Computed values

Task: estimate the HSE06 hybrid DFT result for substitutional Fe on the Si site in alpha-quartz SiO2 (charge 0, spin 2, about C2 symmetry, nucleus: Fe with 4 O at 1.74 to 1.76 Å, part of the defect and with the most spin) (remark: transition-metal guests' couplings missed their lab check; the orbital term is left out, and may be large).
Answer: ⁵⁷Fe hyperfine principal value of smallest magnitude -9.37 MHz, principal component of the ⁵⁷Fe hyperfine tensor (second largest in magnitude) -17.8 MHz, largest-magnitude principal value of the ⁵⁷Fe hyperfine tensor -19.6 MHz and core-polarization contribution to the ⁵⁷Fe isotropic hyperfine coupling constant -28.6 MHz

Q: What does HSE06 hybrid DFT give for substitutional Fe on the Al site in alpha-Al2O3 (charge +2, spin 3/2, about C3 symmetry, nucleus: Fe with 6 O at 1.80 to 1.91 Å, part of the defect and with the most spin) (remark: transition-metal guests' couplings missed their lab check; the orbital term is left out, and may be large)?
A: The ⁵⁷Fe hyperfine principal value of smallest magnitude is -14.1 MHz, the principal component of the ⁵⁷Fe hyperfine tensor (second largest in magnitude) is -14.2 MHz, the largest-magnitude principal value of the ⁵⁷Fe hyperfine tensor is -14.2 MHz and the core-polarization contribution to the ⁵⁷Fe isotropic hyperfine coupling constant is -32.1 MHz.